formula; case; theory; remark; result
bare (110)-oriented molybdenum surface; "surface Mo atom (bonded to 10 Mo, and to C of the adsorbate; level with the adsorbate-free surface's top heavy atom; one of 2 alike) beside intact adsorbed PhSH, areal coverage of 0.89 per square nanometer"; RPBE ΔSCF on r2SCAN+rVV10 geometries; "its lab check passed, but had no case like this; at best metastable, as a reacted form is lower"; "core-level Mo 3d5/2 binding energy (from the Fermi level, calibrated to one measured line) 227.69 eV; core-level Mo 3d5/2 binding-energy shift (relative to the substrate's own line) -0.20 eV"
Mo(110)/amorphous Al2O3/Mo(110) stack; "Mo atom (bonded to 1 O at 2.12 Å, 8 Mo at 2.61 to 3.17 Å and 2 Al at 2.66 to 3.06 Å; in the electrode's outer plane) in a stack"; LAK ΔSCF on r2SCAN geometries; "atoms' shifts narrowly missed their lab check; one small model of the interface; the stack has a lower, rebuilt form"; "core-level Mo 3d5/2 binding energy (from the Fermi level, calibrated to one measured line) 228.09 eV; core-level Mo 3d binding-energy shift (relative to the mean line inside the electrode) -0.03 eV"
dried a-SiO2 with strained, exposed Si atoms and 1.4 free OH groups per nm²; "Mo atom (in C6H18MoN3; bonded to 3 N, and to 3 O of the surface) of reacted Mo(NMe2)4 (split into C6H18MoN3 (on O) and C2H6N (on Si)), areal coverage of 0.69 per square nanometer"; HSE06 ΔSCF on r2SCAN+rVV10 geometries; "its lab check passed, but had no case like this; one small patch, and a learned potential made the glass; the surface is metastable, as it has a lower form; its calibration, in a metal, may not carry over; other products may be lower; less sure for a transition metal in a compound"; core-level Mo 3d5/2 binding energy (from the vacuum level of the adsorbate-free surface, calibrated to one measured line) 234.67 eV
pristine NiSi(010) in the Pnma setting with b as the smallest lattice parameter; Mo atom (bonded to 5 Cl, and to 2 Si of the surface) of intact adsorbed MoCl5, areal coverage of 0.89 per square nanometer; RPBE ΔSCF on r2SCAN+rVV10 geometries; "its lab check passed, but had no case like this; the thin slab distorts; the surface is metastable, as it has a lower form; partly dissociated, with a bond stretched by over 18%; its calibration, in a metal, may not carry over; at best metastable, as a reacted form is lower; about the mean of a spin-split line; less sure for a transition metal in a compound"; core-level Mo 3d5/2 binding energy (from the Fermi level, calibrated to one measured line) 228.38 eV
bare (110)-oriented tungsten surface; "Mo atom (in Cl4Mo; bonded to 4 Cl, and to 2 W of the surface) of the adsorbed product of the step MoCl5 → MoCl4* + Cl*, areal coverage of 0.88 per square nanometer"; RPBE ΔSCF on r2SCAN+rVV10 geometries; "its lab check passed, but had no case like this; its calibration, in a metal, may not carry over; the product may have lower forms; less sure for a transition metal in a compound"; core-level Mo 3d5/2 binding energy (from the Fermi level, calibrated to one measured line) 227.78 eV
bare (100) face of TiN; Mo atom (bonded to 2 O and 2 Cl, and to N of the surface) of intact adsorbed MoO2Cl2, areal coverage of 0.86 per square nanometer; r2SCAN ΔSCF on r2SCAN+rVV10 geometries; "its lab check passed, but had no case like this; its calibration, in a metal, may not carry over; less sure for a transition metal in a compound"; core-level Mo 3d5/2 binding energy (from the Fermi level, calibrated to one measured line) 229.16 eV
bare (10-10) face of GaN; "Mo atom (in Cl2MoO2; bonded to 2 O and 2 Cl, and to N of the surface) of reacted MoO2Cl2 (split into ClMoO2 (on Ga and N) and Cl (on Ga)), areal coverage of 1.01 per square nanometer"; r2SCAN ΔSCF on r2SCAN+rVV10 geometries; "its lab check passed, but had no case like this; its calibration, in a metal, may not carry over; other products may be lower; less sure, as electrons probably drifted into a level that the hole pulls down; functionals disagree widely; less sure for a transition metal in a compound"; core-level Mo 3d5/2 binding energy (from the vacuum level of the adsorbate-free surface, calibrated to one measured line) 236.71 eV
amorphous InGaZnO4 surface with OH at an areal density of 6.9 nm⁻²; "Mo atom (in MoO2; bonded to 2 O, and to 2 O of the surface) of the adsorbed product of the step O-H* + O-MoO2Cl* → (O)2MoO2* + HCl (earlier: MoO2Cl2 binds at O-H and loses Cl as HCl), areal coverage of 0.86 per square nanometer"; PBEsol ΔSCF on r2SCAN+rVV10 geometries; "its lab check passed, but had no case like this; one small patch, and a learned potential made the glass; the surface is metastable, as it has a lower form; its calibration, in a metal, may not carry over; the product may have lower forms; less sure, as electrons probably drifted into a level that the hole pulls down; functionals disagree widely; less sure for a transition metal in a compound"; core-level Mo 3d5/2 binding energy (from the vacuum level of the adsorbate-free surface, calibrated to one measured line) 236.42 eV